First-principles data

formula  space group  theory  result
Au8Zn  Immm, No. 71  DFT (r2SCAN)  gold 5d density of states at the Fermi energy per eV per gold atom 0.093; zinc 3d density of states at the Fermi energy per eV per zinc atom 0.004
CePt4P2  Pnma, No. 62  DFT (r2SCAN)  CIE 1976 lightness 75; CIELAB a* 1; CIE b* 5; C* value in CIELAB color space 5
ScCoIn5  P4/mmm, No. 123  DFT (r2SCAN)  nearest-neighbour Co–In distance 2.67 Å; first-neighbor distance r(In–In) 2.89 Å; nearest-neighbour Sc–In distance 3.14 Å
RbCuBr3  I4/mmm, No. 139  r²SCAN+U+rVV10  wavelength of the dip in R(λ) 410 nm; dip reflectance 2 %
MgIn4Ga4  I4/mmm, No. 139  DFT (r2SCAN)  average Mg Bader charge 1.44 e; average In Bader charge -0.16 e; average Ga Bader charge -0.20 e
Li2BeSiO4  C2221, No. 20  DFT (r2SCAN)  Vzz(Be) 0.075 ×10²¹ V/m²; beryllium electric field gradient (EFG) asymmetry parameter 0.59; magnitude of the Be quadrupole coupling constant 0.096 MHz; highest nuclear quadrupole resonance frequency of beryllium 0.051 MHz; Vzz(Si) 0.78 ×10²¹ V/m²; silicon electric field gradient (EFG) asymmetry parameter 0.55
Ba4Au3Bi  I4/mmm, No. 139  DFT (r2SCAN)  average Ba Bader charge 1.26 e; average Au Bader charge -1.18 e; average Bi Bader charge -1.48 e
NaCaAs  Pnma, No. 62  r²SCAN shifted to the HSE06 gap  n(0) 2.79; high-frequency dielectric constant ε∞ 7.80; real refractive index (589 nm) 3.45; long-wavelength refractive-index anisotropy 0.050; birefringence value (Δn) at λ = 589 nm 0.146; direct absorption onset at α = 1 μm⁻¹ 1.86 eV
La4Cu2O  I4/mmm  DFT (r2SCAN)  5d-projected electron count per La site in the occupied bands 2.2; EF-referenced center of mass of the occupied La 5d partial DOS -1.44 eV; 4f-projected electron count per La site in the occupied bands 0.1; EF-referenced center of mass of the occupied La 4f partial DOS -2.03 eV; 3d-projected electron count per Cu site in the occupied bands 9.6; EF-referenced center of mass of the occupied Cu 3d partial DOS -3.11 eV
Ca2PdAg  Fm-3m  DFT (r2SCAN)  volume per atom 23.2 Å³/atom
ordered Zr0.5Ti0.5Nb7  Cmmm, No. 65  DFT (r2SCAN)  real part of the dielectric constant at a wavelength of 633 nm -4.6; imaginary dielectric function ε2(633 nm) 16
La5Au2C2  Pbam, No. 55  DFT (r2SCAN)  first-neighbor distance r(C–C) 1.39 Å; nearest-neighbour La–C distance 2.40 Å; nearest-neighbour La–Au distance 3.09 Å